Computed values

Crystal, Symmetry, Functional, Remark, net magnetization [μ_B/atom]
Al16C8TeS7, I-4, r2SCANh, -, 0.0
Al2Hf5N3, R-3m, DFT (r2SCAN), -, 0.0
Sc2AlSi, Amm2, r2SCAN+rVV10, -, 0.0
eta-Hf3N2, -, r2SCAN+rVV10, -, 0.0
MnCo3Ge2, Pmma, DFT (r2SCAN), -, 0.5
Ag2CdSiTe3S, Cm, DFT (r2SCAN), -, 0.0
Lu2Pt, Pnma, DFT (r2SCAN), -, 0.0
Zr2Fe3Si, Cmcm, DFT (r2SCAN), -, 0.0
perovskite MgNi3C, -, DFT (PBEsol), -, 0.0
MgNi7Ge12O32, Cm, r2SCAN+U, the magnetic order is undecided, 0.0
tetragonal barium peroxide, -, r2SCAN+rVV10, -, 0.0
HgTl2O, R3m, vdW-DF-cx, -, 0.0
Ni2CuIn, I4/mmm, DFT (r2SCAN), -, 0.0
Cd15Be8ZrO24, P1, DFT (r2SCAN), -, 0.0
OsW23N48, C222, DFT (r2SCAN), -, 0.0
Ba5SrTa36O96, C2, DFT (r2SCAN), -, 0.0
HfNb5C6, C2/m, DFT (r2SCAN), -, 0.0
SmCuAsO, P4/nmm, hybrid DFT (HSE06), 4f moments left out, 0.0
Bi7CoSb24S48, P1, r2SCAN+rVV10, -, 0.0
La2SbTe3, P4/nmm, r2SCAN+rVV10, -, 0.0
NaZn11, I41/amd, DFT (r2SCAN), -, 0.0
Ba24Sr11ZrO36, Pmmm, DFT (r2SCAN), -, 0.0
Hg2SiO4, Pnma, DFT (r2SCAN), -, 0.0
hexagonal barium titanate, -, r2SCAN+rVV10, -, 0.0
W15CrRh48, Fmm2, DFT (r2SCAN), -, 0.0
BaCdS2, Pnma, r2SCAN+rVV10, -, 0.0
InTe (indium monotelluride), I4/mmm, r2SCAN+rVV10, -, 0.0
PtTeSe, P3m1, r2SCAN+D4, -, 0.0
MgCo7Pd24, Pm-3m, DFT (r2SCAN), -, 0.7
W11Ru4, P42/mnm, DFT (r2SCAN), -, 0.0
BaSnSi3O9, P-6c2, DFT (r2SCAN), -, 0.0
LuVO4 (lutetium orthovanadate), Cmcm, hybrid DFT (HSE06), -, 0.0